Calculated properties

According to r2SCAN+D3(BJ)-ATM, a magnesium atom occupying a titanium lattice site (Mg<sub>Ti</sub>) in cubic Ir<sub>7</sub>Ti<sub>4</sub>Si<sub>6</sub> in Im-3m, #229 (1/8 substitution) has a N(E) within ~0.4 eV of E<sub>F</sub> of 0.296 states/eV per atom.
At the r2SCAN+rVV10 level, trigonal ordered TaW<sub>0.5</sub>Mo<sub>0.5</sub>S<sub>4</sub> in P3m1, #156 shows a N(E) within ~0.4 eV of E<sub>F</sub> of 0.317 states/eV per atom.
At the r²SCAN level, tetragonal TlNa<sub>2</sub>PO<sub>4</sub> in I-42m, #121 shows a heat of formation of -2.11 eV/atom.
At the GGA-PBEsol level, a neutral vacant germanium site (Va<sub>Ge</sub>) (site 8 of 8) in monoclinic ordered Sn<sub>0.4375</sub>Si<sub>0.0625</sub>Ge<sub>0.5</sub> in Cm, #8 (48-atom host supercell) (remark: doubtful: a label or description may not fit the structure that was computed) shows a N(E) within ~0.4 eV of E<sub>F</sub> of 0.176 states/eV per atom.
At the r²SCAN level, hexagonal CaBa<sub>5</sub> in P-62m, #189 shows a heat of formation of 0.04 eV/atom.
At the MACE-MPA-0 (machine-learned potential) level, a tin atom occupying a titanium lattice site (Sn<sub>Ti</sub>) (site 1 of 4) in trigonal NbTi<sub>4</sub>HfN<sub>6</sub> in P3m1, #156 (1/16 substitution) shows a substitutional energy of 6.53 eV.
According to r2SCAN+SOC, the hexagonal SnCdS<sub>2</sub> (11-20) surface in P6<sub>3</sub>mc, #186 (10.2-Å-thick slab) (remark: doubtful: it includes the strain energy of another functional's geometry) has a surface formation energy of 0.16 J/m².
At the r²SCAN level, Cd substituting for In (site 1 of 5) in In5GaPSb5 in Cm (1 in 15) shows a unit cell dimension a of 14.91 angstrom, a cell parameter along the b axis of 4.485 angstrom, a c-axis length of 12.80 angstrom, a mean distance between the dopant and its 4 nearest neighbours of 2.808 angstrom and a volumetric strain based on volume per atom of -0.672 %.